| crystal | symmetry | system | functional | remark | result |
|---|---|---|---|---|---|
| PtTa₂Se₆ | C2/m | - | r2SCAN+rVV10 | - | heat of formation -0.78 eV/atom |
| Ta₃W₂Mo | Cmmm | - | r²SCAN | - | a 4.569 Å; length of lattice vector b 13.65 Å; c-axis lattice parameter 6.439 Å |
| W₃MoN₄ | Pmn2₁ | neutral Mo vacancy defect (VMo), periodic cell with 32 atoms | HSE06 | - | electronic DOS in a window of about ±0.4 eV centered on the Fermi energy 0.367 states/eV per atom |
| Ag3SbSe3 | R-3 | neutral He interstitial, 28-atom cell, from the pure elements | HSE06 | doubtful: it includes the strain energy of another functional's geometry | energy of formation 0.34 eV |
| SrPtGe3 | I4mm | (100) surface, 6.7 Å film | PBEsol | doubtful | electronic DOS in a window of about ±0.2 eV centered on the Fermi energy 0.486 states/eV per atom |
| Sc₂S | P6₃mc | neutral Sc vacancy defect (VSc) (site 2 of 2), 24-atom cell, Sc-rich growth conditions | HSE06 | doubtful: it includes the strain energy of another functional's geometry | energy of formation 2.06 eV |
| NiPt₃Si₄Ge₄ | P4/mmm | - | r²SCAN | - | electronic DOS in a window of about ±0.4 eV centered on the Fermi energy 0.321 states/eV per atom; enthalpy of mixing ΔH_mix from the P4/mmm end members NiSiGe and PtSiGe 12.15 meV per atom |
| MgSiO3 post-perovskite | Cmcm | Cr substituting for Mg, 1 in 12 | HSE06 | - | a 2.680 Å; length of lattice vector b 9.116 Å; c-axis lattice parameter 6.665 Å; average distance from the impurity site to the 8 nearest atoms 2.222 Å; per-atom volume change ΔV/V_0 0.659 % |